When trigonal GeSi<sub>2</sub> [#164] (pressurized to 1 GPa) is calculated with GFN1-xTB (tight binding), the volume is 23 Å³ per atom. When monoclinic ordered SnS<sub>0.6</sub>Se<sub>0.4</sub> [#12] is calculated with PET-OMAD-S (machine-learned potential), the volume is 25 Å³ per atom. When orthorhombic NbTaZr<sub>2</sub>Ge<sub>2</sub> [#71] (under biaxial strain of -1.5% in the (001) plane) is calculated with r2SCAN meta-GGA, the volume is 18 Å³ per atom. We ran PET-OMAD-S (machine-learned potential) on BaCaZn [I4mm] and found that its volume is 34 Å³ per atom. We ran DFT (PBEsol) on tetragonal Ga<sub>6</sub>AuLa [#123] (pressurized to 20 GPa) and found that its volume is 16 Å³ per atom. We ran DFT-LDA on RbPBr6 [C2/m] (remark: doubtful: it relaxed to a cell whose proportions differ from the given one's by over 8%) and found that its volume is 31 Å³ per atom. We ran MACE-MPA-0+D3(BJ) (machine-learned potential) on trigonal Ga<sub>2</sub>Tl<sub>2</sub>S<sub>3</sub>Te [#156] (pressurized to 1 GPa) and found that its volume is 26 Å³ per atom. When Te2Se [R3m] (at 1 GPa) is calculated with HSE06+D3(BJ), the volume is 28 Å³ per atom. When tetragonal ScGeSb [#129] is calculated with r2SCAN meta-GGA, the volume is 21 Å³ per atom. When tetragonal SnCd<sub>2</sub>GeAs<sub>4</sub> [#82] is calculated with PET-OMat-S (machine-learned potential), the volume is 28 Å³ per atom. We ran DFT (PBEsol) on orthorhombic Cu<sub>3</sub>La<sub>4</sub>Ge [#25] (under biaxial strain of +1.6% in the (001) plane) and found that its volume is 24 Å³ per atom. When monoclinic Sb<sub>4</sub>O<sub>2</sub>S<sub>2</sub>TeSe [#8] is calculated with PET-OMat-S+D3(BJ) (machine-learned potential), the volume is 23 Å³ per atom. We ran DFT (PBEsol) on Fe3Al [Fm-3m] and found that its volume is 11 Å³ per atom. We ran MACE-MPA-0 (machine-learned potential) on orthorhombic CdCu<sub>2</sub>SiS<sub>2</sub>Te<sub>2</sub> [#42] (pressurized to 2 GPa) and found that its volume is 23 Å³ per atom. When V7W [I4/mmm] is calculated with r2SCAN meta-GGA, the volume is 14 Å³ per atom. When tetragonal BiScS [#129] is calculated with r2SCAN meta-GGA, the volume is 24 Å³ per atom.